First-principles data

Task: estimate the r²SCAN result for Pd2TeO6 [P312].
Answer: lowest energy among non-FM spin configurations, referenced to FM -51 meV per magnetic atom